{"compound": "kappa-aluminum(III) oxide", "system": "temperature: 600 K", "method": "r²SCAN", "phonon thermal conductivity along the a axis [W/mK]": 5.9, "κ_L,b [W/mK]": 4.7, "c-axis phonon thermal conductivity k_ph [W/mK]": 4.2}
{"compound": "MgSiAsP", "space_group": "#24", "method": "r²SCAN", "high-frequency relative permittivity": 8.19, "ε_0 − ε_∞": 2.28, "refraction index": 2.86, "double refraction": 0.069, "sub-bandgap reflectance": 0.233, "electronic polarisability [Å³ per formula unit]": 14.9}
{"compound": "Cs2PbO3", "space_group": "#63", "system": "conduction-band electrons", "method": "r2SCAN+SOC", "300 K Seebeck coefficient when doped to 1e+18 carriers per cubic centimeter [μV K⁻¹]": -412, "300 K Seebeck coefficient when doped to 1e+19 carriers per cubic centimeter [μV K⁻¹]": -221, "300 K Seebeck coefficient when doped to 1e+20 carriers per cubic centimeter [μV K⁻¹]": -74, "300 K Seebeck coefficient when doped to 1e+21 carriers per cubic centimeter [μV K⁻¹]": -22}
{"compound": "Ba2SrAs2", "space_group": "P21/c", "method": "r2SCAN and r2SCAN+rVV10", "high-frequency relative permittivity": 7.29, "ε_0 − ε_∞": 9.99, "refraction index": 2.70, "double refraction": 0.079, "sub-bandgap reflectance": 0.211, "electronic polarisability [Å³ per formula unit]": 30.1}